Computed values

Within HSE, a neutral Pd-on-Au antisite in Ba2Pd6AuB in R-3m (40-atom cell, from the pure elements) (remark: doubtful: it includes the strain energy of another functional's geometry) is found to have a formation energy of 0.44 eV.
Within PET-MAD-S 1.6 (machine-learned potential), a neutral S vacancy defect (site 1 of 3) in monoclinic ordered ZnS0.5Te0.5 in Cm (36-atom cell, from the pure elements) is found to have a formation energy of 3.86 eV.
A neutral Ba vacancy defect (14-fold site) in monoclinic Ba4Ag2O in P2_1/m (28-atom cell, from the pure elements) was studied in BLYP (remark: doubtful: it includes the strain energy of another functional's geometry), where its formation energy equals 1.84 eV.
Within r²SCAN+D3(BJ), a neutral P vacancy defect (site 1 of 3) in monoclinic ordered GaP0.375As0.625 in Cm (32-atom cell, from the pure elements) (remark: doubtful: it includes the strain energy of another functional's geometry) is found to have a formation energy of 3.55 eV.
Within GAM, a neutral Sn vacancy defect in orthorhombic ScCuSnS3 in Cmc2_1 (36-atom cell, from the pure elements) (remark: doubtful: it includes the strain energy of another functional's geometry) is found to have a formation energy of 0.79 eV.
Within r²SCAN, a neutral Pd vacancy defect (site 2 of 7) in orthorhombic Pd13In3 in Amm2 (32-atom cell, Pd-rich) is found to have a formation energy of 1.30 eV.
Within GGA-PBEsol, a neutral Se self-interstitial in orthorhombic Ga2Se3 (45-atom cell, Se-rich) is found to have a formation energy of 1.15 eV.
Within r²SCAN, a neutral C vacancy defect in cubic TiFe3C in Pm-3m (35-atom cell, from the pure elements) is found to have a formation energy of 0.56 eV.